Simulation summary

When a random alloy of Mn0.25Pb0.75Se (space group Fm-3m, #225) is calculated with r²SCAN+rVV10, the mean nearest neighbour distances (Pb–Se) is 3.06 Å and the mean nearest neighbour distances (Mn–Se) is 2.83 Å.

We ran DFT-r2SCAN on Sc4In2O(101) (space group I4/mmm, #139) (ScO-terminated, with Sc beneath) and found that its work function is 2.5 eV.

When MgHg4Te5(001) (space group I-4m2, #119) (terminated by a half-occupied layer of Hg, with Te and Mg beneath, from the bulk band edges) is calculated with r²SCAN+rVV10, the ionization potential is 5.2 eV.

When a magnesium atom occupying a scandium lattice site adjacent to a nitrogen atom occupying an oxygen lattice site in cubic Sc2O3 is calculated with DFT-HSE06 (remark: Mg_Sc–N_O(+4) can rearrange into a lower defect; the host may rearrange around Mg_Sc–N_O(+4)), the net spin moment (charge +4) is 0 μB.

When Mo5SiB2 T2 phase(001) (terminated by 2 Mo, with MoB2 beneath) is calculated with DFT-r2SCAN, the work function is 4.0 eV.

When interstitial H in Cu2CdSnTeSe3 (space group Cm) (in the growth that favours it most) is calculated with r²SCAN+rVV10 with HSE06 band edges (remark: further charges may be stable), the formation energy with Fermi level at valence band top (charge +1) is 1.17 eV and the formation energy with Fermi level at valence band top (charge -1) is 2.33 eV.

When Ca2N (space group R-3m) is calculated with r²SCAN+rVV10, the layer strain when freed is 0.4 %, the layer spacing in the crystal is 6.40 Å and the shortest contact between layers is 4.42 Å.

When a silicon atom occupying a gallium lattice site in Ag2InGaS4 (space group I-4, #82) (under the most favorable growth conditions for the defect) is calculated with r²SCAN with HSE06 band edges, the formation energy with Fermi level in mid gap is 0.24 eV.

When interstitial H in BaTi2F10 (space group C2/c) is calculated with r²SCAN with HSE06 band edges, the unpaired electrons (charge +1) is 0.00 and the unpaired electrons (charge 0) is 1.

When a neutral vacant thulium site in Tb2ErTm3 (space group C2/c, #15) (Wyckoff 4e, x = 0, y = 0.87, z = 0.25, thulium-rich growth conditions) is calculated with DFT-r2SCAN, the change of net moment without 4f moments is 0.6 μB.

When Fe5B3(001) (space group I4/mcm, #140) (terminated by a half-occupied layer of B, with 2 Fe beneath) is calculated with DFT-r2SCAN, the outer atoms move out from slab middle (B) is -0.43 Å.

We ran r²SCAN with HSE06 band edges on a vacant yttrium site in YBO2Se (space group Cmc21, #36) and found that its unpaired electrons (charge +1) is 0.00, its unpaired electrons (charge -2) is 1 and its unpaired electrons (charge -3) is 0.00.

When BeZnGe2As4 (space group I-4, #82) is calculated with DFT-r2SCAN, the energy above hull is 9 meV/atom, the cohesive energy is 3.29 eV/atom and the density is 5.10 g/cm³.

When a copper atom occupying a beryllium lattice site in B3 BeS (under the most favorable growth conditions for the defect) is calculated with r²SCAN with HSE06 band edges (remark: further charges may be stable), the formation energy with Fermi level in mid gap is 0.35 eV.

We ran DFT-r2SCAN on LaRu2B2(001) (space group Fddd, #70) (Ru-terminated, with LaB2 beneath) and found that its outer atoms move out from slab middle (Ru) is -0.26 Å.

We ran DFT-HSE06 on the (112) surface of Ag3In(PO4)2 (space group C2/m) (ending in O over O, O and O, from the bulk band edges) and found that its ionization potential is 6.9 eV.

We ran r²SCAN+rVV10 with HSE06 band edges on Se vacancy in Cd4Te2SeS (space group I-42m) (in the growth that favours it most) (remark: further charges may be stable) and found that its formation energy with Fermi level at valence band top (charge +2) is -0.33 eV and its formation energy with Fermi level at valence band top (charge 0) is 1.46 eV.

We ran DFT-r2SCAN on CuGa2O(SeO3)3(010) (space group Pmna, #53) (terminated by a half-occupied layer of O, with Se, Ga, 2 O, a half-occupied layer of O and O beneath) and found that its calculated gap at face is 0.70 eV.

When a fluorine atom occupying an oxygen lattice site adjacent to a vacant oxygen site in sinoite (Si2N2O) is calculated with DFT-HSE06 (remark: at or just beyond a band edge in HSE06), the transition level above valence band (-2/-3) is 6.70 eV and the transition level below conduction band (-2/-3) is -0.09 eV.

When Fe2MnAl(112) (space group I4mm, #107) (Fe2MnAl-terminated, with Fe2MnAl beneath) is calculated with DFT-r2SCAN, the tensile surface stress averaged over directions is 1.2 N/m.

When a neutral vacant selenium site in V2Se3 (space group P21/m, #11) (Wyckoff 2e, x = 0.74, y = 0.25, z = -0.0, selenium-rich growth conditions) is calculated with DFT-r2SCAN, the unrelaxed formation energy is 3.14 eV and the change of net moment is 1.7 μB.

When a vacant molybdenum site in LiTlNd2Mo4O16 (space group C2/c, #15) (8f site at (0.01, 0.25, 0.65)) is calculated with r²SCAN with HSE06 band edges, the unpaired electrons (charge -6) is 0.00.

We ran DFT-r2SCAN on ErNi4Au(110) (space group F-43m, #216) (terminated by 2 Ni, with ErNi2Au beneath and, on the other side, ErNi2Au-terminated, with 2 Ni beneath) and found that its mean surface energy is 1.94 J/m² and its mean tensile surface stress averaged over directions is 1.7 N/m.

We ran r²SCAN+rVV10 on a random alloy of AgGaTe1.5S0.5 (space group I-42d) and found that its energy of formation is -0.4 eV per atom.

When the (110) surface of orthorhombic ZnSiN2 (space group Pna21) (ending in ZnN over Zn) is calculated with DFT-r2SCAN, the filled surface states above valence top is 1.51 eV, the empty surface states below conduction bottom is 0.68 eV and the tensile surface stress averaged over directions is -0.7 N/m.

We ran DFT-r2SCAN on the (010) surface of Sr2TmTaO6 (space group P21/c) (ending in O over O and SrO, from the bulk band edges) (remark: 4f levels left out) and found that its electron affinity is 2.1 eV.

We ran DFT-r2SCAN on Y3Mg3PdGa2(10-10) (space group P-62m, #189) (Ga-terminated, with Y beneath) and found that its work function is 3.7 eV.

We ran r²SCAN with HSE06 band edges on a hydrogen atom occupying a nitrogen lattice site in beta-Si3N4 (Wyckoff 2c, x = 1/3, y = 2/3, z = 0.25) and found that its zero phonon line (electron capture at charge +2) is 3.52 eV, its relaxation energy (electron capture at charge +2) is 1.15 eV, its mean phonon energy (electron capture at charge +2) is 72 meV, its lower bound on the Huang Rhys factor (electron capture at charge +2) is 16.0, its classical barrier to nonradiative capture (electron capture at charge +2) is 1.22 eV and its emission peak if radiative (electron capture at charge +2) is 2.37 eV.

When a neutral vacant phosphorus site in chalcopyrite CdSnP2 (space group I-42d, #122) (phosphorus-rich environment) is calculated with r²SCAN+rVV10, the defect formation energy is 1.8 eV.

When Zn on Cu's site next to Zn on Cu's site in Cu2O (space group Pn-3m) is calculated with DFT-HSE06 (remark: the host may rearrange around Zn_Cu–Zn_Cu(-1)), the transition level above valence band (0/-1) is 1.89 eV and the transition level below conduction band (0/-1) is 0.14 eV.

When Sn2TeSe(0001) (space group R3m, #160) (Sn-terminated, with Se beneath) is calculated with r²SCAN+rVV10, the work function is 3.5 eV.

When Y3Ir2PdIn2Sn(011) (space group Amm2, #38) (YPdIn-terminated, with In beneath) is calculated with DFT-r2SCAN, the work function is 3.7 eV.